First-principles data

Compound  System  Method  Remark  Defect transition level above the valence band of Al0.25Ga0.75N for charge 0 → -1, without lattice relaxation after the transition [eV]  E_rel (q: 0 → -1, after the vertical transition) [eV]  Defect transition level above the valence band of Al0.25Ga0.75N for charge -1 → 0, without lattice relaxation after the transition [eV]  E_rel (q: -1 → 0, after the vertical transition) [eV]  Mass-weighted structural difference between the equilibrium geometries in charge states 0 and -1 [amu^½ Å]
Al vacancy in the near-interface region of SiO2 on polar-face Al0.25Ga0.75N  depth 5.8 Å into Al0.25Ga0.75N from interface 1 (metal-face Al0.25Ga0.75N(0001)/SiO2 interface), bonded to 4 N  HSE06  one site in one model; this method missed its lab check  2.05  0.52  0.96  0.58  4.3